Calculated properties

Formula  System  Method  Remark  Segregation energy at the most stable site, relative to a substitutional site in bulk WSi2 (negative = favorable segregation) [eV]
ruthenium substituted for tungsten at the (103)[010] symmetrical tilt grain boundary in C11b-structured WSi2  1 solute atom per 1.00 nm²  r2SCAN meta-GGA  not checked against measurements  -0.39